MoIrNiZn (I-4m2) was studied in DFT-HSE06, where its density of states within about 0.2 eV of the Fermi level equals 0.536 states/eV per atom and its mean Fermi velocity equals 3.858 10⁵ m/s. ordered Mg0.5Cd0.5Sc (P4/mmm) (keeping the MgSc2In lattice) was studied in DFT-HSE06, where its density of states within about 0.2 eV of the Fermi level equals 0.570 states/eV per atom and its mean Fermi velocity equals 5.238 10⁵ m/s. MoAu5 (Cmmm) was studied in DFT-PBEsol (remark: not the ground state), where its density of states within about 0.2 eV of the Fermi level equals 0.827 states/eV per atom, its spin polarisation near the Fermi level equals -13.53 %, its shear modulus (Hill average) equals 35.38 GPa, its Young's modulus (Hill average) equals 99.41 GPa, its largest spin moment on one atom equals 1.318 μB and its Poisson's ratio (Hill average) equals 0.405. Within DFT-r2SCAN, Cu2Au2Ag (C2/c) ((001) biaxial strain, ε∥ = +1.5%, ε⊥ = 0) is found to have a density of states within about 0.2 eV of the Fermi level of 0.270 states/eV per atom, an energy relative to the unstrained cell of 6.359 meV/atom and a mean in-plane stress, positive in tension of 4.229 GPa. La2PdSi3 (Pmm2) ((001) biaxial strain, ε∥ = +3%, ε⊥ = 0) was studied in r2SCAN+SOC, where its density of states within about 0.2 eV of the Fermi level equals 0.406 states/eV per atom. Within TM, Be2Ge2BiSb3 (C2) (on the lattice of Be2Si2BiSb3) is found to have a density of states within about 0.2 eV of the Fermi level of 0.029 states/eV per atom. BaLaZn2Ga2 (P-3m1) was studied in DFT-PBEsol, where its density of states within about 0.2 eV of the Fermi level equals 0.435 states/eV per atom, its shear modulus (Hill average) equals 29.54 GPa, its Young's modulus (Hill average) equals 73.60 GPa, its elastic constant C11 equals 114.4 GPa, its elastic constant C12 equals 18.04 GPa and its elastic constant C13 equals 28.75 GPa. Ca2PtGaO6 (R-3) (at 4 GPa) was studied in rSCAN, where its density of states within about 0.2 eV of the Fermi level equals 0.508 states/eV per atom. Within SCAN, TiAgB (Cmcm) (+2.4% biaxial strain parallel to (100)) is found to have a density of states within about 0.2 eV of the Fermi level of 0.437 states/eV per atom. Within DFT-HSE06, CoNiGe4 (R-3m) (at 7.5 GPa) is found to have a density of states within about 0.2 eV of the Fermi level of 0.174 states/eV per atom. AuCuIn4 (P4/mmm) (+0.5% biaxial strain parallel to (110)) was studied in DFT-HSE06, where its density of states within about 0.2 eV of the Fermi level equals 0.297 states/eV per atom, its energy relative to the unstrained cell equals 0.436 meV/atom and its mean in-plane stress, positive in tension equals 0.559 GPa. Within WC, WPd3 (I4/mmm) is found to have a density of states within about 0.2 eV of the Fermi level of 0.666 states/eV per atom and a mean Fermi velocity of 3.844 10⁵ m/s.